Computed values

third transition state in the aqueous cleavage of the Si-C bond of SiF3-CH=CH2 (a cluster model of a low-k film, as made or after a plasma) by HF2⁻, 3 further explicit waters, etchant at 1 mol/L, associative path; at this point: Si-C breaks and H transfer by ωB97M-V/SMD//B3LYP-D4 → Si-C Wiberg bond order (bond to the leaving group) 0.44, IAO partial charge of the central Si 1.95 e, q_IAO(leaving C) -0.62 e